Computed values

Task: estimate the DFT (r2SCAN) result for molybdenum at the niobium position (next to 4 Ge, 4 Nb, 4 Ni and 1 Si) in Nb2Ni2GeSi (No. 99) (1 in 8).
Answer: density of states N(E) averaged over approximately E_F ± 0.4 eV 0.654 states/eV per atom

Q: What does DFT (r2SCAN) give for a neutral Hf-on-Pd antisite in HfPd2In (P4/mmm) (32-atom cell)?
A: The density of states N(E) averaged over approximately E_F ± 0.4 eV is 0.498 states/eV per atom.

Task: estimate the DFT (r2SCAN) result for MgFeIr2 (No. 225).
Answer: density of states N(E) averaged over approximately E_F ± 0.4 eV 0.488 states/eV per atom, spin polarization around the Fermi energy 38.67 % and largest atomic spin magnetic moment 3.426 Bohr magnetons

Q: What does DFT (r2SCAN) give for a neutral S vacancy in V4AuC2S (P-6m2) (32-atom cell)?
A: The density of states N(E) averaged over approximately E_F ± 0.4 eV is 0.644 states/eV per atom.

Q: What does DFT (PBEsol) give for Fe3Pd3PtNi2 (No. 8)?
A: The density of states N(E) averaged over approximately E_F ± 0.4 eV is 0.921 states/eV per atom, the spin polarization around the Fermi energy is -49.11 %, the largest atomic spin magnetic moment is 3.019 Bohr magnetons and the mixing energy relative to Fe3Pt4Ni2 and Fe3Pd4Ni2 in the C2/m structure is 1.349 meV per atom.

Task: estimate the DFT (PBEsol) result for Pd5Ag (No. 123).
Answer: density of states N(E) averaged over approximately E_F ± 0.4 eV 1.390 states/eV per atom

Task: estimate the rev-vdW-DF2 result for a neutral gallium antisite on the indium site (site 1 of 4) in In4Ga2N5As (No. 1) (24-atom cell).
Answer: density of states N(E) averaged over approximately E_F ± 0.4 eV 0.081 states/eV per atom

Task: estimate the hybrid DFT (HSE06) result for a neutral vacant nitrogen site (site 1 of 2) in In6N2P3Sb (No. 6) (24-atom cell).
Answer: density of states N(E) averaged over approximately E_F ± 0.4 eV 0.110 states/eV per atom

Task: estimate the hybrid DFT (HSE06) result for YTiCu5Pd (No. 25).
Answer: density of states N(E) averaged over approximately E_F ± 0.4 eV 0.456 states/eV per atom and mixing energy relative to YTiPd6 and YTiCu6 in the Pmm2 structure -29.36 meV per atom

Task: estimate the DFT (r2SCAN) result for Al substituting for Ni in Hf2TiNi2 (C2/m) (1 in 14).
Answer: density of states N(E) averaged over approximately E_F ± 0.4 eV 1.003 states/eV per atom

Task: estimate the DFT (LDA) result for nickel at the titanium position in TiAl2 (No. 141) (1 in 8).
Answer: density of states N(E) averaged over approximately E_F ± 0.4 eV 0.479 states/eV per atom

Q: What does vdW-DF give for NbAu2 (No. 63)?
A: The density of states N(E) averaged over approximately E_F ± 0.4 eV is 0.648 states/eV per atom.